HfSnTe4, sheet
functional: DFT-r2SCAN
density of states within about 0.4 eV of the Fermi level: 0.304 states/eV per atom

TaNbN2 (space group P-6m2), neutral Nb vacancy, 36-atom cell
functional: DFT-r2SCAN
density of states within about 0.4 eV of the Fermi level: 0.178 states/eV per atom

cubic Si7C (space group P-43m), neutral interstitial Cu, periodic cell with 32 atoms
functional: DFT-PBEsol
remark: doubtful
density of states within about 0.4 eV of the Fermi level: 0.159 states/eV per atom

WC-type NbN (space group P-6m2), Sn incorporated on the Nb sublattice, 25% Sn doping, +0.75% biaxial strain in the (0001) plane
functional: TPSS
density of states within about 0.4 eV of the Fermi level: 0.279 states/eV per atom